DFT results

Compound & Symmetry & Case & Method & Remark & Result \\
\hline
B3 zinc(II) oxide & - & As$_\text{O}$ center, 1 in 16 & r2SCAN & doubtful & substitutional energy 5.5 eV \\
Co3AuSn2 & - & (10-10) film, about 11 Å thick (on the ordered crystal's own axes), with Bi for the outermost Sn & vdW-DF-cx & - & net magnetization 0.3 μB/atom \\
CuNiSbS3 & P212121 & (010) surface, 11.1 Å film & HSE06 & - & mean nearest-neighbour distance 2.255 Å; slab thickness between the outermost nuclei 9.550 Å; minimum nearest-neighbour distance 2.117 Å \\
Mg2ZnO3 & Ama2 & (010) surface, 7.9 Å film & HSE06 & - & IP 6.7 eV \\